Formula & Symmetry & System & Theory & Density of states within about 0.2 eV of the Fermi energy [states/eV per atom] \\
\hline
MgGeSb2(11-20) & P3m1 & 6.6 Å thick & PBEsol & 0.743 \\
Bi4Pt3Te2 & P31m & - & r2SCAN & 0.370 \\